Computed values

formula & case & method & result \\
\hline
pair of neutral Li and Si atoms in vacuum & in the lowest electronic state located & scalar-relativistic r2SCAN & energy of the next electron configuration found above the lowest (0.35 Å apart) 0.53 eV; energy of the next electron configuration found above the lowest (0.4 Å apart) 0.10 eV; energy of the next electron configuration found above the lowest (0.45 Å apart) 0.20 eV; energy of the next electron configuration found above the lowest (0.5 Å apart) 0.42 eV; energy of the next electron configuration found above the lowest (0.6 Å apart) 0.88 eV; energy of the next electron configuration found above the lowest (1.2 Å apart) 0.88 eV \\
pair of neutral Br and Lu atoms in vacuum & in the lowest electronic state located & scalar-relativistic r2SCAN & energy of the next electron configuration found above the lowest (0.8 Å apart) 0.68 eV; energy of the next electron configuration found above the lowest (0.9 Å apart) 0.39 eV; energy of the next electron configuration found above the lowest (1 Å apart) 0.03 eV; energy of the next electron configuration found above the lowest (1.1 Å apart) 0.66 eV; energy of the next electron configuration found above the lowest (1.2 Å apart) 0.21 eV; energy of the next electron configuration found above the lowest (1.3 Å apart) 0.55 eV \\
pair of neutral Y and I atoms in vacuum & in the lowest electronic state located & scalar-relativistic r2SCAN & energy of the next electron configuration found above the lowest (2.2 Å apart) 0.24 eV; energy of the next electron configuration found above the lowest (2.4 Å apart) 0.14 eV \\
pair of neutral Co and W atoms in vacuum & in the lowest electronic state located & scalar-relativistic r2SCAN & energy of the next electron configuration found above the lowest (0.9 Å apart) 0.31 eV; energy of the next electron configuration found above the lowest (1 Å apart) 0.11 eV; energy of the next electron configuration found above the lowest (1.1 Å apart) 0.11 eV; energy of the next electron configuration found above the lowest (1.2 Å apart) 0.15 eV; energy of the next electron configuration found above the lowest (1.3 Å apart) 0.36 eV; energy of the next electron configuration found above the lowest (1.4 Å apart) 0.55 eV \\
pair of neutral N and Co atoms in vacuum & in the lowest electronic state located & scalar-relativistic r2SCAN & energy of the next electron configuration found above the lowest (0.5 Å apart) 0.37 eV; energy of the next electron configuration found above the lowest (0.6 Å apart) 0.35 eV; energy of the next electron configuration found above the lowest (0.7 Å apart) 0.28 eV; energy of the next electron configuration found above the lowest (0.8 Å apart) 0.17 eV; energy of the next electron configuration found above the lowest (0.9 Å apart) 0.08 eV; energy of the next electron configuration found above the lowest (1 Å apart) 0.02 eV \\
pair of neutral Co and Cu atoms in vacuum & in the lowest electronic state located & scalar-relativistic r2SCAN & energy of the next electron configuration found above the lowest (1.3 Å apart) 0.03 eV; energy of the next electron configuration found above the lowest (1.4 Å apart) 0.04 eV; energy of the next electron configuration found above the lowest (1.5 Å apart) 0.19 eV; energy of the next electron configuration found above the lowest (1.6 Å apart) 0.18 eV; energy of the next electron configuration found above the lowest (1.8 Å apart) 0.09 eV; energy of the next electron configuration found above the lowest (2 Å apart) 0.02 eV \\
pair of neutral Sc and Br atoms in vacuum & in the lowest electronic state located & scalar-relativistic r2SCAN & energy of the next electron configuration found above the lowest (1.5 Å apart) 0.47 eV; energy of the next electron configuration found above the lowest (1.6 Å apart) 0.46 eV; energy of the next electron configuration found above the lowest (1.8 Å apart) 0.26 eV; energy of the next electron configuration found above the lowest (2 Å apart) 0.03 eV; energy of the next electron configuration found above the lowest (2.2 Å apart) 0.31 eV \\
pair of neutral Ni atoms in vacuum & in the lowest electronic state located & scalar-relativistic r2SCAN & energy of the next electron configuration found above the lowest (0.3 Å apart) 0.31 eV; energy of the next electron configuration found above the lowest (0.45 Å apart) 0.15 eV; energy of the next electron configuration found above the lowest (0.5 Å apart) 0.21 eV; energy of the next electron configuration found above the lowest (0.6 Å apart) 0.45 eV; energy of the next electron configuration found above the lowest (0.7 Å apart) 0.61 eV; energy of the next electron configuration found above the lowest (0.8 Å apart) 0.70 eV \\